B2 AuMg by PET-MAD-S 1.6 (machine-learned potential) → bulk modulus 76 GPa